dissociative ionization of gas-phase MoF₄(NH₂) by electron impact to give MoF₃(NH₂)⁺ + F + 2e⁻ by r²SCAN-D4//ωB97X-D3(BJ) (remark: not checked against measurements) -> thermochemical threshold energy at 0 K 12.80 eV
reaction Ru(CO)(N₂)(g) + e⁻ → Ru(N₂)⁺(g) + CO(g) + 2e⁻ by B2GP-PLYP-D3(BJ)//ωB97X-D3(BJ) (remark: not checked against measurements) -> thermochemical threshold energy at 0 K 9.48 eV
Cl-loss channel forming TeO⁻ in DEA to gaseous TeOCl by PBE0-D3(BJ)//ωB97X-D3(BJ) (remark: not checked against measurements) -> thermochemical threshold energy at 0 K 0.91 eV
gas-phase dissociative ionization e⁻ + SiCl(NMe2) → SiCl + NMe2⁺ + 2 e⁻ by ωB97M-V//ωB97X-D3(BJ) (remark: not checked against measurements; a ground state's spin is unsure; the ion is taken intact, though it has a lower isomer) -> thermochemical threshold energy at 0 K 12.90 eV
the gas-phase dissociative ionization e⁻ + Zn(NEt2) → Zn + NEt2⁺ (rearranged) + 2 e⁻ by ωB97M-V//ωB97X-D3(BJ) (remark: not checked against measurements) -> thermochemical threshold energy at 0 K 5.48 eV
capture of a free electron by vapor-phase RhH(PF₃)₂ with dissociation to RhH(PF₃)⁻ + PF₃ by B2GP-PLYP-D3(BJ)//ωB97X-D3(BJ) (remark: not checked against measurements) -> thermochemical threshold energy at 0 K 0.12 eV
dissociative electron attachment to gas-phase HfHF₃ yielding F⁻ and HfHF₂ by CCSD(T)//ωB97X-D3(BJ) (remark: not checked against measurements) -> thermochemical threshold energy at 0 K 3.81 eV
the gas-phase dissociative electron attachment e⁻ + AlH(SiH3) → AlH⁻ + SiH3 by ωB97M-V//ωB97X-D3(BJ) (remark: not checked against measurements) -> thermochemical threshold energy at 0 K 1.34 eV
gas-phase dissociative ionization e⁻ + OPh → Ph⁺ + O + 2 e⁻, parent molecule: phenoxyl radical by B2GP-PLYP-D3(BJ)//ωB97X-D3(BJ) (remark: not checked against measurements; spin-contaminated) -> thermochemical threshold energy at 0 K 13.37 eV
dissociative ionization of gas-phase Ti(O)H₂ by electron impact to give Ti(O)H⁺ + H + 2e⁻ by PBE0-D3(BJ)//ωB97X-D3(BJ) (remark: not checked against measurements) -> thermochemical threshold energy at 0 K 10.24 eV
gas-phase dissociative ionization e⁻ + MoCp(CO)(NO) → MoCp(NO)⁺ + CO + 2 e⁻ by B2GP-PLYP-D3(BJ)//ωB97X-D3(BJ) (remark: not checked against measurements; the double hybrid and the other functionals disagree) -> thermochemical threshold energy at 0 K 9.55 eV
gas-phase ion-pair formation e⁻ + Rh(C4H6) → Rh⁻ + 1,3-C4H6⁺ + e⁻, ligand: butadiene by ωB97M-V//ωB97X-D3(BJ) (remark: not checked against measurements; an atom's spin-orbit lowering may be too small) -> thermochemical threshold energy at 0 K 9.85 eV